DFT results

Calculations on GaCuSeS (I2₁2₁2₁, #24) with hybrid DFT (HSE06) yield a calculated direct gap Eg^dir of 1.74 eV and a calculated band gap in the presence of spin-orbit coupling of 1.73 eV. In experiments on GaCuSeS (I-42d), the optical gap is 1.92 eV (absorption) and the optical gap is 1.92 eV (temperature not clearly stated, probably 77 K, absorption).
Calculations on RhNi₃Ca₂As₄ (P-4m2, #115) with DFT (r2SCAN) yield a D(EF) of 0.55 per eV per atom.